{"compound": "the aqueous cleavage of the Si-N bond of Si(NH2)3-NH2 (a cluster model of silicon nitride) by water (helped by acetic acid)", "system": "3 further explicit waters, etchant at 1 mol/L, associative path", "method": "r2SCAN-D4/SMD//B3LYP-D4", "remark": "this method missed its lab check", "Gibbs energy of the reactant complex relative to the separated reactants (25 °C) [kJ/mol]": -10.4, "Gibbs energy of the first transition state relative to the separated reactants (Si-O forms, 25 °C) [kJ/mol]": 13.6, "Gibbs energy of the first intermediate relative to the separated reactants (adduct, 25 °C) [kJ/mol]": -19.9, "Gibbs energy of the second intermediate relative to the separated reactants (adduct, 25 °C) [kJ/mol]": -23.8, "Gibbs energy of the third intermediate relative to the separated reactants (adduct, 25 °C) [kJ/mol]": -28.6, "Gibbs energy of the third transition state relative to the separated reactants (H transfer, 25 °C) [kJ/mol]": -24.5}